Computed values

Calculations on Cu2NiSc3 [Cmmm, No. 65] (+1.5% biaxial strain in the (001) plane) with PET-OMat-S (machine-learned potential) yield a total energy per atom referenced to zero strain of 2.652 meV atom⁻¹ and a mean in-plane normal stress in the tension-positive convention of 1.737 GPa. Calculations on PbRuTeO6 [P312] (at 10 GPa) with DFT-r2SCAN (remark: without LO-TO splitting) yield a highest phonon wavenumber at q = 0 (without LO–TO splitting) of 695 cm-1. With PET-OMat-S (machine-learned potential), we obtain for Mn3Si [Fm-3m, No. 225] (-2.4% uniaxial strain along [001]) a lowest zone-centre optic mode frequency (negative when imaginary) of 226.4 cm-1. Calculations on Nb2HfCN2 [Immm, No. 71] with PET-OMat-S (machine-learned potential) yield an atomic volume of 11.5 Å3/atom. Calculations on Bi2ZrHf3P2 [P3m1, No. 156] with DFT-HSE06 yield an E_form of -1.00 eV atom⁻¹. Calculations on delafossite ScCuO2 [R-3m] with RPA@r2SCAN yield an E_form of -2.64 eV atom⁻¹. Calculations on NaBSiS4 [I-4, No. 82] with DFT-PBEsol yield a θ_D from elastic constants of 345.4 K. Calculations on Cd2KRbP2 [P-3m1, No. 164] with PET-OMAD-S (machine-learned potential) yield a Hill-averaged shear modulus G_H of 20.25 GPa, a Young's modulus (Voigt–Reuss–Hill average) of 49.78 GPa, a single-crystal elastic constant C11 of 90.25 GPa, a single-crystal elastic constant C12 of 34.24 GPa, a single-crystal elastic constant C13 of 8.81 GPa and a single-crystal elastic constant C33 of 34.06 GPa.